Computed values

DFT (r2SCAN) predicts that the Cu_Cd defect in CdTe (charge -1, atom: Te with 1 Cu at 2.61 Å and 3 Cd at 2.82 Å, 2.6 Å from the defect) has a net Bader charge on Te in the ground state of -0.55 e and a Te Bader charge variation ΔQ with respect to the perfect lattice of 0.06 e. HSE06 ΔSCF on r²SCAN+rVV10 geometries predicts that a Cl atom (bonded to Si, and to Ti of the surface; one of 2 alike) of intact adsorbed SiH2Cl2 on bare anatase TiO2(101) (coverage 0.86 per nm²) (remark: not checked against measurements; at best metastable, as a reacted form is lower) has a Cl 2p3/2 binding energy shift relative to Cl bonded to Si in gas-phase SiH2Cl2 of -0.38 eV. DFT (PBEsol) predicts that the band of the bend of OH bonded to Si (the lower in wavenumber of 2 such; 2 modes per cell) at the reacting site before the step Ta-O-H* + HfCl4 → Ta-O-HfCl3* + HCl (earlier: TaCl5 binds at O-H and loses Cl as HCl, then H2O replaces the grafted group's Cl with OH, releasing HCl (four times)) on α-cristobalite SiO2(101) with 4.9 single silanols per nm² (1.6 nm² cell) (remark: such values missed their lab check in r2SCAN+rVV10) has a harmonic vibrational frequency (intensity-weighted average) of 1011 cm⁻¹. G0W0@ωB97X-D3(BJ)//ωB97X-D3(BJ) gives gaseous FeCl(CO)2 (name: dicarbonylchloroiron) (remark: not checked against measurements; a ground state's spin is unsure) a binding energy of occupied level 19, counted from the highest, with levels of like energy grouped of 23.3 eV and a binding energy of occupied level 20, counted from the highest, with levels of like energy grouped of 36.1 eV. optB88-vdW on rev-vdW-DF2 geometries gives an ordered monolayer of the phosphonic acid C6H7O3P (R-PO(OH)2 → RPO3* + H2, R = phenyl) on bare Rh(111) (4.6 molecules per nm², 2 per cell) (remark: not checked against measurements) an energy change per molecule on reaction of the gas with the uncoated surface (negative if energy is released) of -1.37 eV. ωB97X-D3(BJ) predicts that the gas-phase protolysis WH(CH3)5 + H2 → WH2(CH3)4 + CH4 has a W–C interatomic distance for the bond that reacts in the first reactant of 2.13 Å, a Mayer's bond order for the reacting tungsten-carbon bond in the first-listed reactant of 1.08, a q_Hirshfeld(W) in the first reactant of 0.58 e, a length of the reacting H–H bond in the second reactant of 0.76 Å and a Mayer bond order for the H-H bond of the second reactant that undergoes reaction of 1.00. r²SCAN ΔSCF gives an In atom (with a share of the trapped electrons; neighbours O at 2.11, 2.17, 2.22 and 2.31 Å; nearest metal In at 2.84 Å; 2.1 Å from the defect) at an O vacancy with one H 2.9 Å away (charge -1; as H on metal; the missing O was bonded to 2 Ga and 1 Zn; the metals nearest to the vacant site are In at 2.1 Å, In at 2.1 Å, Zn at 2.2 Å, Zn at 3.3 Å and Ga at 3.4 Å) in non-crystalline In–Ga–Zn oxide with [In]:[Ga]:[Zn] = 2:1:2 (remark: not checked against measurements; a learned potential made the glass; it may ionize in a larger cell; metals trap two of the electrons, and in HSE06 such forms are almost never as stable as charge +1; includes a lasting rearrangement of the glass; without the cell's charged background, about 0.2 eV higher per unit of positive charge) a core-electron binding energy shift ΔCEBE of In 3d from the In mean in the defect-free film of -0.25 eV. r²SCAN on HSE06 geometries gives the Hf_Ge-H_i complex in α-quartz GeO2 [P3121, #152] (charge 0, spin 1/2, about C1 symmetry, nucleus: O with 2 Ge at 1.73 to 1.76 Å, 1.76 Å from the atom with the most spin) (remark: this charge is never the stable one) a ¹⁷O quadrupole coupling constant of -7.23 MHz and a net spin within the atom's Voronoi cell of 0.053 electrons. rev-vdW-DF2 on r²SCAN+rVV10 geometries gives one Br atom on unsupported pristine monolayer WS2 in the 1H phase (atom at the site where it lands) a total spin magnetic moment of 1 μ_B. r²SCAN-D4/SMD//B3LYP-D4 with 12 explicit outer waters gives aqueous [MoOF(OH)3(H2O)]⁻ + HF ⇌ [MoOF2(OH)2]⁻ + 2 H2O (remark: not checked against measurements, and ωB97M-V/SMD's mean absolute error on binding constants is 2.5 log units) a common logarithm of the reaction equilibrium constant at 25 °C of 2.3. r²SCAN-D4//ωB97X-D3(BJ) predicts that the gas-phase ion-pair formation e⁻ + VCpF → VCp⁺ + F⁻ + e⁻ (remark: not checked against measurements) has a thermochemical onset at 0 K of 9.09 eV. a mean-field microkinetic model on RPBE//rev-vdW-DF2 (worse than guessing on published processes) gives the Ru(dmbd)(CO)3/purge/O2/purge/H2/purge sequence for thermal ALD of Ru on Ru(10-15) (doses: 10 Pa for 2 s then 100 Pa for 10 s then 100 Pa for 10 s, with 5 s purges, dmbd: 2,3-dimethylbutadiene) (remark: this model missed its lab check; every site acts as a step edge in the model; the precursor already loosens a ligand as it lands; the model has no sink for the precursor's carbon, so any that stays limits growth; etching; that may be false, as this functional puts deposition too far uphill; etching may be this functional's error) a net Ru atom uptake per ALD cycle at 300 °C of -190 atoms/nm².